vitreous LaAlO3, reaction La-O + CH3OH → La-OCH3 + H-O of one molecule with one La-O bond, one 2.68 Å bond picked as representative, attacked La with 6 O and leaving O with 1 Al + 3 La at 92°/100°/141° to the bond, unexposed site by r2SCAN+rVV10 (remark: a learned potential made the glass) => QTAIM charge of the attacked La center 2.19 e, net atomic charge of the leaving O from Bader analysis -1.51 e